Sc5Co4Pt [P4/mmm] by r2SCAN -> wavelength (dip in reflectance) 700 nm, reflectance (dip in reflectance) 43 %
Y6C2PTe3 [C2/m] by r2SCAN -> wavelength (dip in reflectance) 430 nm, reflectance (dip in reflectance) 30 %
Hf2PtZn [Amm2] by r2SCAN -> wavelength (dip in reflectance) 660 nm, reflectance (dip in reflectance) 54 %
W2B3 [Imm2] by r2SCAN -> wavelength (dip in reflectance) 450 nm, reflectance (dip in reflectance) 42 %
Sn2Ti [Fddd] by r2SCAN -> wavelength (dip in reflectance) 410 nm, reflectance (dip in reflectance) 48 %
Sr5Ge7 [P-62m] by r2SCAN -> wavelength (dip in reflectance) 740 nm, reflectance (dip in reflectance) 31 %
GaZn6Au [P-1] by r2SCAN -> wavelength (dip in reflectance) 640 nm, reflectance (dip in reflectance) 66 %
YRuGa5 [P4/mmm] by r2SCAN -> wavelength (dip in reflectance) 530 nm, reflectance (dip in reflectance) 48 %
Zr2CuAl [Amm2] by r2SCAN -> wavelength (dip in reflectance) 410 nm, reflectance (dip in reflectance) 40 %
Zr6C3ON2 [C2/m] by r2SCAN -> wavelength (dip in reflectance) 460 nm, reflectance (dip in reflectance) 19 %
ZnCuTi4N2 [P-6m2] by r2SCAN -> wavelength (dip in reflectance) 560 nm, reflectance (dip in reflectance) 47 %
AgPt3Sr2Sb4 [P-4m2] by r2SCAN -> wavelength (dip in reflectance) 510 nm, reflectance (dip in reflectance) 34 %